{"compound": "orthorhombic SnB₄O₇(010) surface", "space_group": "Pmn2₁", "system": "terminated by Sn (out of SnB₂), with 2 O, 2 B (out of SnB₂) and O beneath", "method": "r²SCAN", "E_CBM − ESS (lowest unoccupied surface state) [eV]": 1.29, "average surface stress (fxx + fyy)/2 (positive in tension) [N/m]": -1.4}
{"compound": "rhombohedral BaGe₇P₁₂(11-20) surface", "space_group": "R-3", "system": "terminated by half a layer of BaGe, with P beneath", "method": "r²SCAN", "E_CBM − ESS (lowest unoccupied surface state) [eV]": 1.13, "average surface stress (fxx + fyy)/2 (positive in tension) [N/m]": 0.8}
{"compound": "Ca2HfSnN4", "space_group": "P2/m", "system": "(111) surface, ending in 2 N over Ca2HfSn", "method": "r²SCAN", "E_CBM − ESS (lowest unoccupied surface state) [eV]": 0.15, "average surface stress (fxx + fyy)/2 (positive in tension) [N/m]": 2.8}
{"compound": "monoclinic Sr₂MgTeO₆(20-1) surface", "space_group": "C2/m", "system": "terminated by half a layer of Mg, with SrO₂ beneath", "method": "r²SCAN", "E_CBM − ESS (lowest unoccupied surface state) [eV]": 0.38, "average surface stress (fxx + fyy)/2 (positive in tension) [N/m]": -1.1}
{"compound": "NZP-type CaTi₄(PO₄)₆(0001) surface", "system": "Ti-terminated, with 3 O beneath", "method": "r²SCAN", "E_CBM − ESS (lowest unoccupied surface state) [eV]": 0.27, "average surface stress (fxx + fyy)/2 (positive in tension) [N/m]": 2.0}
{"compound": "orthorhombic Sr₆Co(CN₂)₂N₃(010) surface", "space_group": "P2₁2₁2", "system": "terminated by half a layer of N, with C beneath", "method": "r²SCAN", "E_CBM − ESS (lowest unoccupied surface state) [eV]": 0.68, "average surface stress (fxx + fyy)/2 (positive in tension) [N/m]": 0.2}
{"compound": "bodieite (Bi₂(SO₄)(TeO₃)₂)", "system": "(100) face, O-terminated, with O and Bi beneath", "method": "r²SCAN", "E_CBM − ESS (lowest unoccupied surface state) [eV]": 0.42, "average surface stress (fxx + fyy)/2 (positive in tension) [N/m]": -0.2}
{"compound": "rhombohedral CuHPO₄(10-11) surface", "space_group": "R-3", "system": "Cu-terminated, with HO₄ beneath", "method": "r²SCAN", "E_CBM − ESS (lowest unoccupied surface state) [eV]": 0.29, "average surface stress (fxx + fyy)/2 (positive in tension) [N/m]": 0.2}
{"compound": "As2Se3", "space_group": "C2/m", "system": "(001) surface, ending in As over Se", "method": "r2SCAN+rVV10", "E_CBM − ESS (lowest unoccupied surface state) [eV]": 0.13, "average surface stress (fxx + fyy)/2 (positive in tension) [N/m]": 0.2}
{"compound": "NiFeO(PO4)", "space_group": "Pnma", "system": "(010) surface, ending in half a plane of Ni over O", "method": "r2SCAN+U", "E_CBM − ESS (lowest unoccupied surface state) [eV]": 0.20, "average surface stress (fxx + fyy)/2 (positive in tension) [N/m]": 1.3}
{"compound": "orthorhombic MnFeO(BO₃)", "space_group": "Pnma", "system": "(110) face, terminated by half a layer of O, with O beneath", "method": "r2SCAN+U", "E_CBM − ESS (lowest unoccupied surface state) [eV]": 0.41, "average surface stress (fxx + fyy)/2 (positive in tension) [N/m]": 1.6}
{"compound": "orthorhombic SrCaSn(001) surface", "space_group": "Pnma", "system": "Sr-terminated, with Sn beneath", "method": "r²SCAN", "E_CBM − ESS (lowest unoccupied surface state) [eV]": 0.12, "average surface stress (fxx + fyy)/2 (positive in tension) [N/m]": -0.1}
{"compound": "orthorhombic Ba₂MnS₃(100) surface", "space_group": "Pnma", "system": "Ba-terminated, with S (out of MnS), Ba, S, Mn (out of MnS) and S beneath", "method": "r2SCAN+rVV10", "E_CBM − ESS (lowest unoccupied surface state) [eV]": 0.47, "average surface stress (fxx + fyy)/2 (positive in tension) [N/m]": 0.0}
{"compound": "hexagonal Al₅C₃N(11-20) surface", "space_group": "P6₃mc", "system": "Al₅C₃N-terminated, with Al₅C₃N beneath", "method": "r²SCAN", "E_CBM − ESS (lowest unoccupied surface state) [eV]": 0.19, "average surface stress (fxx + fyy)/2 (positive in tension) [N/m]": 0.6}
{"compound": "fergusonite CeNbO₄(110) surface", "system": "CeO-terminated, with O beneath", "method": "r2SCAN+U", "E_CBM − ESS (lowest unoccupied surface state) [eV]": 0.10, "average surface stress (fxx + fyy)/2 (positive in tension) [N/m]": 1.7}
{"compound": "triclinic SrCo(CO₃)₂(10-2) surface", "space_group": "P-1", "system": "O-terminated, with O and SrCoC₂O₂ beneath", "method": "r2SCAN+U", "E_CBM − ESS (lowest unoccupied surface state) [eV]": 0.13, "average surface stress (fxx + fyy)/2 (positive in tension) [N/m]": 1.4}
{"compound": "rhombohedral Ba₃AgUS₆(11-20) surface", "space_group": "R-3c", "system": "terminated by 2 Ba, with 2 S beneath", "method": "r2SCAN+rVV10", "E_CBM − ESS (lowest unoccupied surface state) [eV]": 0.12, "average surface stress (fxx + fyy)/2 (positive in tension) [N/m]": 0.3}
{"compound": "Sr2CaSbN", "space_group": "P4/mmm", "system": "(100) surface, ending in half a plane of SrCaN over SrSb", "method": "r2SCAN+rVV10", "E_CBM − ESS (lowest unoccupied surface state) [eV]": 0.17, "average surface stress (fxx + fyy)/2 (positive in tension) [N/m]": 1.0}
{"compound": "cubic double perovskite Ba₂YTaO₆(111) surface", "system": "terminated by half a layer of Y, with BaO₃ beneath", "method": "r²SCAN", "E_CBM − ESS (lowest unoccupied surface state) [eV]": 1.99, "average surface stress (fxx + fyy)/2 (positive in tension) [N/m]": 0.3}
{"compound": "tetragonal ZnBeTe₂(102) surface", "space_group": "I-42d", "system": "Te-terminated, with Zn₂Be₂Te₂ beneath", "method": "r2SCAN+rVV10", "E_CBM − ESS (lowest unoccupied surface state) [eV]": 0.18, "average surface stress (fxx + fyy)/2 (positive in tension) [N/m]": 0.3}
{"compound": "monoclinic LiCaMgSiN₃(11-1) surface", "space_group": "C2/m", "system": "CaN-terminated, with LiMg beneath", "method": "r²SCAN", "E_CBM − ESS (lowest unoccupied surface state) [eV]": 1.63, "average surface stress (fxx + fyy)/2 (positive in tension) [N/m]": 1.5}
{"compound": "rhombohedral Ca₄PtO₆(11-20) surface", "space_group": "R-3c", "system": "Ca₂O₂-terminated, with Ca beneath", "method": "r²SCAN", "E_CBM − ESS (lowest unoccupied surface state) [eV]": 0.12, "average surface stress (fxx + fyy)/2 (positive in tension) [N/m]": 0.5}
{"compound": "orthorhombic Na₂ZnS₂(110) surface", "space_group": "Ibam", "system": "Na-terminated, with S beneath", "method": "r²SCAN", "E_CBM − ESS (lowest unoccupied surface state) [eV]": 0.31, "average surface stress (fxx + fyy)/2 (positive in tension) [N/m]": -0.4}
{"compound": "monoclinic Zr₂O(AsO₄)₂(001) surface", "space_group": "C2/m", "system": "ZrO₃-terminated, with OAs beneath", "method": "r²SCAN", "E_CBM − ESS (lowest unoccupied surface state) [eV]": 0.44, "average surface stress (fxx + fyy)/2 (positive in tension) [N/m]": 0.8}